Within PBEsol, MgZrPd2 (space group Cmmm) (+3% biaxial strain in the (100) plane) is found to have an atomic volume of 17 Å3/atom.
Within r²SCAN, Tl2AlF6 (space group C2/m, No. 12) is found to have an atomic volume of 15 Å3/atom.
La2Rh4FeAs3 (space group P-4m2, No. 115) was studied in HSE03, where its atomic volume equals 18 Å3/atom.
TeS (space group P63mc, No. 186) was studied in TM, where its atomic volume equals 38 Å3/atom.
Within rev-vdW-DF2, Ag2TeBr6 (space group R-3, No. 148) (ordered, space group R3, 67% unlike pairs) is found to have an atomic volume of 29 Å3/atom.
MnPdNi5 (space group Imm2, No. 44) was studied in PET-OMat-S (machine-learned potential), where its atomic volume equals 11 Å3/atom.
Ca3Mg6BiSb2As3 (space group P31m, No. 157) was studied in BEEF-vdW, where its atomic volume equals 27 Å3/atom.
dizirconium carbide (Zr2C) (space group Pnma, No. 62) was studied in PET-OMat-S (machine-learned potential), where its atomic volume equals 17 Å3/atom.